Calculated properties

Ga2Y3SiGe (No. 8)
functional: PET-OMAD-S (machine-learned potential)
remark: without LO-TO splitting
highest Γ-point phonon frequency: 334 1/cm

hcp Cd, under 3 GPa
functional: PET-OMAD-S (machine-learned potential)
remark: without LO-TO splitting
highest Γ-point phonon frequency: 124 1/cm

Y3Cu4Al2 (C2/m)
functional: DFT-HSE06
remark: without LO-TO splitting
highest Γ-point phonon frequency: 301 1/cm

Hg3Cd3S2Te4 (No. 156)
functional: DFT-r2SCAN
remark: without LO-TO splitting
highest Γ-point phonon frequency: 272 1/cm